Computed values

- Rh₂AgB in R3m, no. 160: r2SCAN meta-GGA number of electrons in occupied 4d states per Rh atom 8.3, occupied Rh 4d band center relative to the Fermi level -2.67 eV, number of electrons in occupied 4d states per Ag atom 9.8, occupied Ag 4d band center relative to the Fermi level -4.32 eV, number of electrons in occupied 2p states per B atom 2.2, occupied B 2p band center relative to the Fermi level -4.90 eV
- PuRhH₄ in Cmcm, no. 63: r2SCAN meta-GGA average volume per atom 10 Å3/atom
- FePt₈Zn₂ in C2/m, no. 12: r2SCAN meta-GGA μ_0M_s 0.32 T, spin polarization at the Fermi level -15 %
- Cs₃CaF₇ in Cm, no. 8: r2SCAN meta-GGA electron effective mass me* at 4° from the (001) normal 7.9 mₑ